First-principles data

HSE06 run on TiAgAl2 (P4mm), (110) surface, 4.2 Å film finished: calculated E_gap = 0.00 eV
WC run on TiAuAl (F-43m), (110) surface, 12.8 Å film finished: calculated E_gap = 0.00 eV